Simulation summary

Calculations on the band of the Si-O stretch of OH bonded to Si (mixed with the motion of the slab's own bonds; 2 modes per cell) at the reacting site after the step O-HfCl3* + tBuOH → O-HfCl2(OtBu)* + HCl (earlier: HfCl4 binds at O-H and loses Cl as HCl) on α-cristobalite SiO2(101) with a single-silanol density of 4.9 nm⁻² (1.6 nm² supercell) with r2SCAN+rVV10 (remark: the product may have lower forms) yield a mean internuclear distance r of the bonds taking part in the stretch of 1.613 Å, a longitudinal Cartesian force constant between the bonded atoms of 29.0 eV/Å² and a fraction of the band's vibrational character from the assigned motion of 78 %.